compound	space group	method	result	experiment
ScNa2IO6	No. 148	DFT-HSE06	calculated least direct gap 4.38 eV; calculated band gap with spin-orbit coupling 4.29 eV	-
Al2Mg2LiPTe4	No. 5	DFT-r2SCAN	calculated least direct gap 2.82 eV	-
beta-BiCsS2	No. 14	DFT-r2SCAN	calculated least direct gap 2.10 eV	band gap = 1.43 eV (β, CsSbS2 type)
HfMgGd3KO8	No. 113	DFT-HSE06	calculated least direct gap 5.06 eV	-
cubic perovskite PaKO3	-	DFT-HSE06	calculated least direct gap 5.36 eV	-
Y3PON4	No. 140	DFT-HSE06	calculated least direct gap 2.87 eV; calculated band gap with spin-orbit coupling 2.68 eV	-
Hf4Ba7O15	No. 139	DFT-HSE06	calculated least direct gap 3.92 eV	-
Cd5I8	No. 10	r2SCAN+rVV10	calculated least direct gap 1.72 eV	-